Q: What does r²SCAN+rVV10 give for a small hole polaron in AgAsGa2Se2 (I-4m2, no. 119) (remark: no self-trapped carrier was found)?
A: The trapping energy is 0.00 eV.

Task: estimate the r²SCAN+rVV10 result for electron self-trapping in AgCu2Se4Ta (P-42m, no. 111) (remark: no self-trapped carrier was found).
Answer: trapping energy 0.00 eV

Q: What does DFT (r2SCAN) give for a small hole polaron in Cd2GeP4 (Pnma, no. 62) (remark: no self-trapped carrier was found)?
A: The trapping energy is 0.00 eV.

Q: What does r²SCAN+rVV10 give for electron self-trapping in C10H6N2O4 (P-1, no. 2) (remark: the carrier may be free)?
A: The trapping energy is 0.10 eV, the level below conduction band is 0.34 eV and the distortion energy is 0.24 eV.